DFT results

Calculations on interstitially incorporated C close to where the SiO2 film meets the 4H-SiC(1-100) substrate (d = 1.2 Å into a-SiO2 (interface 2), coordination 1 C + 3 Si for charge +2 and 4 Si for charge -2) with HSE06 (remark: one site in one model; includes a wider rearrangement of the stack; its rebonding leaves an atom further out short of a bond; the defect moves or rebonds away from this site; not converged with the cell's size; its depth differs with its charge; this method missed its lab check) yield a disproportionation energy U_eff for 2 D^q → D^(q+1) + D^(q−1), q = +1 of 1.13 eV.
With PBEsol on r2SCAN geometries, we obtain for the sulfur recoil atom in tungsten disulfide (WS2) (2H stacking, 3 W nearest neighbours, 0 K, 168-atom cell with r2SCAN+rVV10 lattice parameters, initial velocity roughly 3° from [11-20], at 47° to a bond, line of flight passing 0.2 Å from the S atom 3.2 Å ahead, individual trajectory for a 24.8 eV recoil) (remark: not checked against measurements) a highest potential energy of any trajectory frame, referenced to the ideal crystal of 18.89 eV.